First-principles data

Calculations on the (0001) surface of Nb2Co3Zn2 (space group R-3m) (6.3 Å film) with DFT (PBEsol) yield a total magnetic moment per atom of 0.00 μB/atom. Calculations on Fe8Al2Si (space group C2/m) with PET-OMat-S (machine-learned potential) yield a G$_{VRH}$ of 74.50 GPa, a VRH-averaged elastic modulus E of 190.2 GPa, a Poisson's ratio (Voigt–Reuss–Hill average) of 0.277, a speed of sound (longitudinal, polycrystalline) of 5.911 km/s, a polycrystalline transverse sound velocity of 3.285 km/s and a Θ$_{D}$ (elastic) of 481.7 K. Calculations on Mn3Ir3Co3Pb2Si (space group Imm2) with DFT (r2SCAN) yield a N(E) within ~0.4 eV of E$_{F}$ of 0.352 states/eV per atom, a spin polarization near E$_{F}$ of 37.17 %, a G$_{VRH}$ of 58.79 GPa, a VRH-averaged elastic modulus E of 158.3 GPa, a highest Γ-point phonon frequency of the simulation cell of 331.4 cm^-1 and a largest on-site spin moment of 3.768 μB. Calculations on Ca2Pd6As3 (space group P-62m) with hybrid DFT (HSE06) yield a calculated VBM–CBM gap of 0.00 eV.